Computed values

When tetragonal Mg₂SnSiN₄ (I-42m, #121) is calculated with r2SCAN, the specific heat at 300 K is 0.534 J/(g K).

When TiAl3-type HfGa₃ is calculated with r2SCAN, the phonon-limited resistivity at 300 K is 12.0 μΩ cm.